Simulation summary

PET-OMat-S (machine-learned potential) predicts that the (100) surface of ordered NaCl$_{0.6}$I$_{0.4}$ in C2/m (18.4 Å thick film) has a surface energy of 0.22 J/m².